With HISS, we obtain for W2CoRu5 (I4/mmm) a volume per atom of 13 Å³/atom.
Calculations on RhGaS (Pmn2₁) (ε_[010] = +1%, uniaxial) with rMS-RPBEl yield a volume per atom of 16 Å³/atom.